DFT results

Crystal; Symmetry; System; Functional; Remark; Result
CCCC adsorbed on Ru/Si-terminated CsCl-type RuSi(110); -; -; RPBE//rev-vdW-DF2; "the same calculation in rev-vdW-DF2 missed its lab check; the surface itself rearranges"; formation energy (against CH4(g) and H2(g)) 9.68 eV
gaseous InMe3(NCMe); -; NCMe: acetonitrile; PBE0-D3(BJ); -; "In-C distance (centre to ligand) 2.174 Å; In-N distance (centre to ligand) 2.475 Å; intrinsic atomic orbital charge on the central In 0.94 e; Bader charge on the central In 1.30 e"
α-quartz SiO2; P3221; interstitial K, in the lowest form on its migration path; DFT-PBEsol; "depends on the cell's size; not checked against measurements"; "lowest principal value of the elastic dipole (positive if it expands the crystal) (charge +1, Fermi level at the valence band top) 3.2 eV; middle principal value of the elastic dipole (positive if it expands the crystal) (charge +1, Fermi level at the valence band top) 5.3 eV; highest principal value of the elastic dipole (positive if it expands the crystal) (charge +1, Fermi level at the valence band top) 10.2 eV"
CHC overlayer on Mo(321); -; A = 1.11 nm²; RPBE//rev-vdW-DF2; "the surface itself rearranges; a forced packing, past saturation"; mean formation energy per adsorbate (12.6 per nm², against CH4(g) and H2(g)) 3.56 eV
Ge on W's site in amorphous W2N; -; mean over sites; RPBE on r2SCAN geometries; "not checked against measurements; a learned potential made the glass"; substitution energy (against bulk Ge and bulk W) 0.11 eV
amorphous Si3N4 with 4.3 NH2 and 4.3 NH per nm²; -; "reaction N-H* + Ru(tmm)(CO)3 → N-Ru(CO)3(tmm·H)* (Ru(tmm)(CO)3 = tricarbonyl(trimethylenemethane)ruthenium) at a full inhibitor layer of benzenethiol (bound by PhSH + NH2* → C6H5S* + NH3; 3.4 per nm²), 1.16 nm² cell, gas at 10 Pa"; transition-state theory on ωB97M-V//r2SCAN+rVV10; "not checked against measurements; from a constrained structure, not a true saddle; its edge-sharing tetrahedra may be unusually reactive; one patch of a glass that a learned potential made; the final products' energy is unknown; the slab has a lower form; with estimated vibrations"; "log10 of the net rate per site in s⁻¹, ignoring competing reactions (150 °C) -45.1; log10 of the net rate per site in s⁻¹, ignoring competing reactions (250 °C) -36.6; log10 of the net rate per site in s⁻¹, ignoring competing reactions (350 °C) -30.8"
organosilicate glass (SiCOH) with two methyl groups to three Si (modelled as Si27C18O45H54); -; reaction Si-O + H2O → Si-OH + H-O of one molecule with one Si-O bond, at one 1.61 Å bond picked for a low transition state, with the attacked Si bonded to 4 O, and the leaving O to 2 Si at an angle of 133° to the bond; r2SCAN+rVV10; "this method missed its lab check on reaction energies; the glass is a bond-switching model"; "free energy of reaction (each gas at 1 bar, 25 °C) 0.37 eV; free energy of reaction (each gas at 1 bar, 400 °C) 0.98 eV; free energy of reaction (each gas at 1 bar, 900 °C) 1.74 eV"
amorphous hydrogenated silicon with 10 at.% hydrogen content (simulated as H12Si108); -; reaction Si-Si + NH3 → Si-NH2 + H-Si of one molecule with one Si-Si bond, Si bonded to 4 Si is attacked and Si bonded to 4 Si leaves, its back bonds at 82°, 111° and 132° to the one 2.49 Å bond chosen for a low TS; r2SCAN on r2SCAN+rVV10 geometries; "the same calculation in r2SCAN+rVV10 missed its lab check on reaction energies; a learned potential made the glass; some cells of the glass have a lower form"; reaction energy (from the free gas and the empty glass, negative if favourable) -0.43 eV
TiSi2; Fddd; free-standing 1.07 nm thick (001) film, with a the shortest axis and c the longest, 5 atomic layers, with 5.1 F atoms/nm² adsorbed in an ordered layer on the top face; RPBE on rescaled r2SCAN geometries; -; density of states at the Fermi level (per atom of the conductor) 0.343 states/(eV atom)
the gas-phase reaction [GaMe2(SH)]2 → 2 GaMe2(SH); -; -; a collision-limit estimate on ωB97M(2)//PBE0-D3(BJ); not checked against measurements; "log10 of an upper bound on the high-pressure rate constant in s⁻¹ (200 °C) 7.1; log10 of an upper bound on the high-pressure rate constant in s⁻¹ (300 °C) 9.4; log10 of an upper bound on the high-pressure rate constant in s⁻¹ (400 °C) 10.9"
Ga on Hf's site near the interface of amorphous HfO2 on amorphous InGaZn4O7; -; 3.8 Å into the amorphous HfO2 from interface 1, at a site bonded to 7 O, Fermi level at the VBM of amorphous InGaZn4O7, against α-Ga and hcp Hf; HISS; "one site in one model; includes a wider rearrangement of the stack; not converged with the cell's size; a hybrid's energy for a metal is a doubtful reference; not checked against measurements"; formation energy (charge 0) 7.74 eV
chlorinated monoclinic HfO2(-111), with 9.2 Cl per nm²; -; ligand transfer Cl* + Hacac → acac* + HCl, which hands acac to a top Hf atom (originally bonded to 4 O and 3 Cl), 1.31 nm² cell; r2SCAN+rVV10; "not checked against measurements; includes the strain of a crowded layer"; adsorption energy before reaction (negative if bound) -0.56 eV
SiCl overlayer on W(110); -; A = 1.14 nm²; optB88-vdW//rev-vdW-DF2; -; "mean formation energy per adsorbate (0.9 per nm², against SiH4(g), HCl(g) and H2(g)) -2.49 eV; mean formation energy per adsorbate (3.5 per nm², against SiH4(g), HCl(g) and H2(g)) -2.57 eV; mean formation energy per adsorbate (5.3 per nm², against SiH4(g), HCl(g) and H2(g)) -2.50 eV; mean formation energy per adsorbate (7.0 per nm², against SiH4(g), HCl(g) and H2(g)) -2.46 eV; mean formation energy per adsorbate (8.8 per nm², against SiH4(g), HCl(g) and H2(g)) -2.27 eV; mean formation energy per adsorbate (10.5 per nm², against SiH4(g), HCl(g) and H2(g)) -2.11 eV"
nonpolar Pbcn phase of Hf0.5Zr0.5O2 with 3.12% cation-site Al and 1.56% anion-site F substitution; -; relaxed lattice parameters and positions (zero stress), one Zr16Hf15AlO63F SQS, no configurational averaging; DFT-PBEsol; not checked against measurements; calculated band gap (counting any defect levels) 4.45 eV
diamond cubic Si; Fd-3m; Ti on Si's site, net spin 0 μB at charge 0 and 1 μB at charge -1; DFT-HSE06; such values missed their lab check; "relaxation energy (charge 0, from the geometry of charge -1) 0.03 eV; Huang Rhys factor (charge 0, from the geometry of charge -1) 1.2; effective phonon energy (charge 0, along the 0/-1 configuration coordinate) 26 meV; relaxation energy (charge -1, from the geometry of charge 0) 0.03 eV; Huang Rhys factor (charge -1, from the geometry of charge 0) 1.2; effective phonon energy (charge -1, along the 0/-1 configuration coordinate) 26 meV"
Mg impurity in the Σ5 (001) twist GB of fcc Cu; -; replacing Cu at the most compressed boundary site, coverage of one solute atom per 0.64 nm²; DFT-r2SCAN; this method missed its lab check; segregation energy from a substitutional site in bulk Cu (negative if bound) 0.02 eV
gaseous PbI3; -; name: lead triiodide; binary-encounter-Bethe (BEB) theory on Hartree-Fock orbitals with an ωB97M-V threshold; "not checked against measurements; too low, as an outer core shell is left out"; "peak total electron-impact ionization cross section 19.5 Å²; electron energy at the peak of the ionization cross section 52 eV"
gas-phase reaction Si(CH3)2(N(CH3)2)2 + Si(OH)(OSiH3)3 → Si(CH3)2(N(CH3)2)(OSi(OSiH3)3) + HN(CH3)2; -; "second reactant: a molecular model of a lone silanol; surface modeled: silica"; ωB97M-V//ωB97X-D3(BJ); -; "Eckart tunneling factor at the highest transition state (100 °C) 1; Eckart tunneling factor at the highest transition state (200 °C) 1; Eckart tunneling factor at the highest transition state (300 °C) 1; Eckart tunneling factor at the highest transition state (400 °C) 1"
pristine MgO(100) after adsorption of 17.0 HF/nm²; -; cell area 1.41 nm²; r2SCAN+rVV10; "a rebuilt layer, which a real surface needn't reach; from a provisional projection"; "mean F-Mg ICOHP (added F bonded to 3 Mg) -1.22 eV; mean F-Mg bond order ICOBI (added F bonded to 3 Mg) 0.10"
4H-silicon carbide; No. 186; Ti(C) defect, Wyckoff position 2b, coordinated by 4 Si at an average distance of 1.88 Å, chemical potentials referenced to the elemental phases (Δμi = 0); rev-vdW-DF2 with HSE06 band edges; "not converged with the cell's size; not checked against measurements"; "formation energy with Fermi level in mid gap 6.42 eV; most stable charge with Fermi level in mid gap 1 e"
amorphous oxide of In and Ga in the atomic ratio 3:1; -; O atom (bonded to 4 In at 2.17 to 2.25 Å), melt-quench model no. 4, without defects; DFT-r2SCAN; "such values missed their lab check; a learned potential made the glass"; "quadrupole coupling C_Q of ¹⁷O 2.18 MHz; field-gradient asymmetry η 0.89"
Pd (palladium); No. 225; S(i) defect, at 1 bar S2, assuming no compound formation; r2SCAN+rVV10 on rescaled r2SCAN geometries; "not checked against measurements; run without spin, though r2SCAN would give the crystal moments; beyond the dilute limit, so only a formal value"; "log10 of the solubility in S atoms per host atom (100 °C) 2.1; log10 of the solubility in S atoms per host atom (400 °C) -1.2"
a-InGaZnO4 (cooling rate 270 K/ps); -; "Ga atom (bonded to 4 O; 3.85 Å from the defect) at an O vacancy (charge +2; the missing O was bonded to 1 In, 1 Ga and 1 Zn; nearest metals Zn at 2.0 Å, In at 2.3 Å, Ga at 2.5 Å, Zn at 3.1 Å and In at 3.3 Å)"; HSE06 on r2SCAN geometries; "such values missed their lab check; a learned potential made the glass"; quadrupole coupling C_Q of ⁷¹Ga -14.5 MHz
gas-phase reaction Hf(CH3O)3Cp + HOSiH2OSiH2OH → Hf(OSiH2OSiH2OH)(CH3O)3 + CpH; -; "second reactant: a molecular model of a pair of neighbouring silanols; surface modeled: silica"; ωB97M-V//ωB97X-D3(BJ); "not checked against measurements; the new group bends back onto the metal, which a surface may not allow"; "reaction enthalpy at 298 K -52.1 kJ/mol; Gibbs energy of reaction at 100 °C and 1 bar -39.6 kJ/mol; Gibbs energy of reaction at 200 °C and 1 bar -36.6 kJ/mol; Gibbs energy of reaction at 300 °C and 1 bar -33.4 kJ/mol; Gibbs energy of reaction at 400 °C and 1 bar -30.3 kJ/mol"